r2SCAN+rVV10 predicts that the etch step *AlF2 + HF(g) → *AlF2-F + H (on 1 O), where F is shared with Al (HF splitting its H-F bond; once the site has reacted with 2 HF) on bare α-Al2O3(1-102) slab (A_cell = 1.22 nm²) (remark: the saddle covers only a later part of the step) has a Al-F distance at the transition state (a bond that the reaction forms) of 2.77 Å and a F-H distance at the transition state (a bond that the reaction breaks) of 1.69 Å.